DFT results

Crystal	Symmetry	Case	Functional	Remark	Defect formation energy of dissolved Au, Nb-rich chemical potentials, bulk Au reference [eV]	Defect formation energy of dissolved Au, N-rich chemical potentials, bulk Au reference [eV]
Nb₄N₃	I4/mmm	gold substitutional on nitrogen, most stable of the symmetry-inequivalent sites, chemical-potential limits from the pure elements or the onset of spontaneous vacancies, other compounds neglected	r2SCAN meta-GGA	not checked against measurements	5.43	7.60